First-principles data

In experiments on HgIn2Te4 (I-4), a = 6.186, c = 12.37 Å (defect chalcopyrite, 298 K, structure assignment uncertain). defect chalcopyrite HgIn2Te4 was studied in rev-vdW-DF2, where its lattice parameter a equals 6.302 Å and its lattice parameter c equals 12.529 Å.